First-principles data

zinc-blende gallium arsenide, Au_Ga defect | r²SCAN with HSE06 band edges | emission bandwidth at room temperature for electron capture by a center of charge 0: 0.23 eV
bismuth pyrotitanate (Bi2Ti2O7) [C2/m], N_O defect, site 4i at 0.39 0 0.77 | r²SCAN with HSE06 band edges (remark: further charges may be stable) | emission bandwidth at room temperature for electron capture by a center of charge 0: 0.59 eV
ordered Ga1.75Al0.25O3 [P-1], Va_Al defect | r²SCAN with HSE06 band edges | emission bandwidth at room temperature for electron capture by a center of charge -2: 0.66 eV
beta-lithium phosphate, Cl_O defect, site 4b at 0.21 0.69 0.4 | r²SCAN with HSE06 band edges | emission FWHM at room temperature for hole capture in charge state 0: 1.02 eV
YScO2Se [P21/m], O_Se defect | r²SCAN with HSE06 band edges | emission FWHM at room temperature for hole capture in charge state -1: 0.48 eV
NaErO2 [C2/c], Mg_Er defect, site 4e at 0 0.31 0.25 | r²SCAN with HSE06 band edges (remark: further charges may be stable) | emission bandwidth at room temperature for electron capture by a center of charge 0: 0.68 eV
InGaN2 [I-42d], Ce on In's site | r²SCAN with HSE06 band edges (remark: further charges may be stable) | emission FWHM at room temperature for hole capture in charge state 0: 0.36 eV
1T-platinum disulfide, Cl_S defect | r²SCAN+rVV10 with HSE06 band edges | emission FWHM at room temperature for hole capture in charge state 0: 0.24 eV
hexagonal lithium peroxide, C_O defect | r²SCAN with HSE06 band edges (remark: further charges may be stable) | emission bandwidth at room temperature for electron capture by a center of charge +1: 1.03 eV
Ca4Ta2O9 [P21/c], N_O defect, site 4e at 0.48 0.21 0.22 | r²SCAN with HSE06 band edges (remark: further charges may be stable) | emission bandwidth at room temperature for electron capture by a center of charge 0: 0.73 eV
SrCaMgSbAs [Cmc21], C_Sb defect | r²SCAN+rVV10 with HSE06 band edges (remark: further charges may be stable) | emission bandwidth at room temperature for electron capture by a center of charge 0: 0.34 eV
2H-tungsten diselenide, Sn_Se defect | r²SCAN+rVV10 with HSE06 band edges | emission bandwidth at room temperature for electron capture by a center of charge 0: 0.20 eV
Ga2Te3 [Cc], Sm on Ga's site, site 4a at 0 0.09 0 | r²SCAN+rVV10 with HSE06 band edges | emission FWHM at room temperature for hole capture in charge state -2: 0.33 eV
chalcopyrite BeSnP2, Va_Sn defect | r²SCAN with HSE06 band edges (remark: further charges may be stable) | emission bandwidth at room temperature for electron capture by a center of charge +1: 0.32 eV
Ga3AlN4 [Cm], N vacancy, site 2a at 0.44 0 0.77 | r²SCAN with HSE06 band edges | emission FWHM at room temperature for hole capture in charge state 0: 0.50 eV
takedaite (calcium orthoborate), Si_B defect | r²SCAN with HSE06 band edges | emission FWHM at room temperature for hole capture in charge state 0: 0.86 eV
scheelite-type yttrium orthovanadate [I41/a], vanadium self-interstitial | r²SCAN with HSE06 band edges | emission bandwidth at room temperature for electron capture by a center of charge +3: 0.50 eV
lead bromide iodide (PbIBr) [Pnma], Tl_Pb defect | r²SCAN+rVV10 with HSE06 band edges | emission bandwidth at room temperature for electron capture by a center of charge 0: 0.48 eV
Y3ScO6 [R-3], Mg on Y's site | r²SCAN with HSE06 band edges (remark: further charges may be stable) | emission bandwidth at room temperature for electron capture by a center of charge 0: 0.64 eV
Ba2NH [R-3m], Si on N's site | r²SCAN with HSE06 band edges | emission FWHM at room temperature for hole capture in charge state -1: 0.39 eV
Ba2ScSbO6 [Fm-3m], Va_Ba defect | r²SCAN with HSE06 band edges (remark: further charges may be stable) | emission bandwidth at room temperature for electron capture by a center of charge -1: 0.59 eV
K2ZrGe2O7 [C2/c], Ge on Zr's site | r²SCAN with HSE06 band edges (remark: further charges may be stable) | emission bandwidth at room temperature for electron capture by a center of charge +1: 0.78 eV
Er3CuSnS7 [P63, No. 173], Sn-on-Er antisite defect | r²SCAN with HSE06 band edges | emission bandwidth at room temperature for electron capture by a center of charge 0: 0.34 eV
alpha-alumina [R-3c], N_i defect | r²SCAN with HSE06 band edges (remark: further charges may be stable) | emission bandwidth at room temperature for electron capture by a center of charge 0: 0.97 eV
ordered CdGe0.5Si0.5P2 [I-4], Cr_Ge defect | r²SCAN with HSE06 band edges | emission FWHM at room temperature for hole capture in charge state -1: 0.25 eV
BaNbSbO6 [P-31c], O_i defect | r²SCAN with HSE06 band edges | emission FWHM at room temperature for hole capture in charge state -2: 0.70 eV
columbite magnesium niobate, Va_Mg defect | r²SCAN with HSE06 band edges (remark: further charges may be stable) | emission bandwidth at room temperature for electron capture by a center of charge +1: 0.79 eV
Si2ON2 [Cmc21], N on O's site | HSE06 | emission bandwidth at room temperature for electron capture by a center of charge 0: 0.77 eV
ZnBe2S3 [Fdd2], Va_Zn defect | r²SCAN with HSE06 band edges (remark: further charges may be stable) | emission bandwidth at room temperature for electron capture by a center of charge -1: 0.38 eV
BaCa2ZnS4 [Cmcm], Va_S defect, site 4a at 0 0 0 | r²SCAN with HSE06 band edges (remark: further charges may be stable; The perfect crystal gains by a distortion that a defect or a carrier set off in another calculation, so it is probably unstable at 0 K, and these numbers are for the undistorted form) | emission FWHM at room temperature for hole capture in charge state +1: 0.44 eV
ordered MgBr0.5Cl1.5 [R-3m], Ni_Mg defect, site 9e at 0.5 0 0 | r²SCAN+rVV10 with HSE06 band edges | emission FWHM at room temperature for hole capture in charge state -1: 0.52 eV
K2SrP4O12 [I-4], K_Sr defect | r²SCAN with HSE06 band edges (remark: further charges may be stable) | emission bandwidth at room temperature for electron capture by a center of charge 0: 0.88 eV